First-principles data

CdZn5S6 [No. 156], As-on-S substitution (site 2 of 6), site fraction 1/18 by PET-MAD-S 1.6 (machine-learned potential) => substitution energy E_sub 2.29 eV
MgSnSb2 [No. 160], Bi-on-Sn substitution, site fraction 1/7 by WC (remark: doubtful: it includes the strain energy of another functional's geometry) => substitution energy E_sub 0.52 eV
Ga3AsSb2 [No. 156], Sn-on-Sb substitution (site 1 of 2), +3% biaxial strain in the (0001) plane (cubic {111}), 1 in 8 substituted by r2SCAN (remark: doubtful: it includes the strain energy of another functional's geometry) => substitution energy E_sub 0.86 eV
rhombohedral Sb, substitutional Cd impurity, site fraction 1/32 by PBEsol => substitution energy E_sub 0.42 eV
Mo2SeTe3 [No. 156], Bi-on-Se substitution, site fraction 1/4 by PET-MAD-S 1.6 (machine-learned potential) (remark: doubtful: it includes the strain energy of another functional's geometry) => substitution energy E_sub 1.68 eV
Zr4CN3 [No. 10], Se-on-N substitution (site 1 of 3), site fraction 1/12 by PBEsol => substitution energy E_sub 3.68 eV
TaNbCo4 [F-43m], Zn substituting for Co, 1 in 16 by PBE (remark: doubtful: it includes the strain energy of another functional's geometry) => substitution energy E_sub -0.01 eV
TaMo3S8 [No. 187], Cl-on-S substitution (site 4 of 4), site fraction 1/24 by PBE (remark: doubtful: it includes the strain energy of another functional's geometry) => substitution energy E_sub 1.12 eV